Q: What does HLE16 give for AgAuF₆ (space group P3) (remark: doubtful: so small a gap may close between the k-points)?
A: The calculated band gap is 0.09 eV.

Task: estimate the r2SCAN+rVV10 result for HfMo2Se4Te2 (space group Cm).
Answer: calculated band gap 0.00 eV

Q: What does HSE give for TiNb3W3Al (space group R3) (-0.75% uniaxial strain along [11-20])?
A: The calculated band gap is 0.00 eV.

Task: estimate the r²SCAN result for Zn₄Pb₆Se₂TeS₇ (space group Pm).
Answer: calculated band gap 1.11 eV

Q: What does PBEsol+DMFT give for NiPdFe₃Mn₃ (space group C2/m)?
A: The calculated band gap is 0.00 eV.

Task: estimate the HSE result for PdCoPt₆Fe₈ (space group P1̄).
Answer: calculated band gap 0.00 eV

Q: What does HSE12s give for CdIr₂Nd (space group Pmma) (lattice parameters set to NdCo₂Cd values) (remark: 4f levels left out)?
A: The calculated band gap is 0.00 eV.

Task: estimate the HSE result for Zn₄Ag₅Nb (space group P4/mmm).
Answer: calculated band gap 0.00 eV

Q: What does r²SCAN give for ordered Zr₀.₇₅Ti₀.₂₅Se₂ (space group Immm) (remark: doubtful: the gap is so narrow that the bands may be crossed or inverted)?
A: The calculated band gap is 0.14 eV.

Task: estimate the BEEF-vdW result for NiPt₄Fe₅ (space group P4/mmm).
Answer: calculated band gap 0.00 eV

Task: estimate the rVV10 result for FeNi₂Nb (space group P4/mmm).
Answer: calculated band gap 0.00 eV

Q: What does r²SCAN give for PtCuOCl₂ (space group C2/c) (lattice parameters set to PdPtOCl₂ values) (remark: doubtful: a missing or small moment may come from starting with too little spin, or none)?
A: The calculated band gap is 0.00 eV.

Task: estimate the PBEsol+D3(BJ) result for Al₂Rb₂As₂O (space group C2/m).
Answer: calculated band gap 1.83 eV

Q: What does LDA give for C₂N₄O₄S₃ (space group C2/c) (ε_biax = -3% in the (001) plane, all other strains zero)?
A: The calculated band gap is 1.72 eV.

Task: estimate the HISS result for GaCu₉Sc₂ (space group P4/mmm).
Answer: calculated band gap 0.00 eV

Q: What does HSE12s give for SnCaCs₂O₄ (space group P1̄) (P2/m-ordered)?
A: The calculated band gap is 3.92 eV.

Task: estimate the LDA result for Se2S (space group P1) (-3.6% biaxial strain in the (001) plane).
Answer: calculated band gap 1.18 eV

Q: What does HSE06+D3(BJ) give for TaS₂ (space group R3̄m) (uniaxially strained by -1% along [112̄0])?
A: The calculated band gap is 0.00 eV.

Q: What does HSE give for Zn₃HgBe₃Te₇ (space group R3m)?
A: The calculated band gap is 1.80 eV.

Task: estimate the LDA result for Ga₂Pt₄TaSc (space group P6̄m2) (3 GPa).
Answer: calculated band gap 0.00 eV

Q: What does TASK give for Al₃Ga₂PAs₄ (space group Imm2) (lattice parameters set to In₂Al₃PAs₄ values)?
A: The calculated band gap is 1.97 eV.

Task: estimate the r2SCANh result for CClN (space group Pmmn).
Answer: calculated band gap 7.21 eV

Task: estimate the HSE result for CuSbSe (space group Pmn2₁).
Answer: calculated band gap 0.00 eV

Task: estimate the HSE result for NiMnGe (space group P6₃/mmc).
Answer: calculated band gap 0.00 eV

Task: estimate the PBEsol+SOC result for AgNi (space group Pmma) (alternating spin-up and spin-down (100) planes).
Answer: calculated band gap 0.00 eV

Q: What does vdW-DF-C09 give for FeKSe₂ (space group C2/c)?
A: The calculated band gap is 0.33 eV.

Task: estimate the HSE result for ordered HfS₀.₅Te₁.₅ (space group P3̄m1).
Answer: calculated band gap 0.00 eV

Task: estimate the GFN1-xTB (tight binding) result for NbWMoSe6 (space group P3m1) (remark: doubtful: it relaxed to a cell whose proportions differ from the given one's by over 8%).
Answer: calculated band gap 0.00 eV

Task: estimate the HISS result for Ni₂PtCoSi₄ (space group I4mm) (under biaxial strain of -2.4% in the (001) plane).
Answer: calculated band gap 0.00 eV

Task: estimate the HSEsol result for Hf₂LaKO₆ (space group Amm2).
Answer: calculated band gap 5.00 eV

Task: estimate the HISS result for Au3In (space group Pmmn).
Answer: calculated band gap 0.00 eV

Task: estimate the M06-HF result for CdTl₂MgF₆ (space group P4/mmm) (6 GPa).
Answer: calculated band gap 11.22 eV